{"compound": "La6Sb3P2Se", "space_group": "C2/m", "system": "121Sb Mössbauer spectrum", "method": "r²SCAN+rVV10", "average isomer shift relative to InSb [mm/s]": 1.06}
{"compound": "ThFe4P2", "space_group": "Pnnm, #58", "method": "r²SCAN", "total magnetic moment per atom [μB per atom]": 0.00}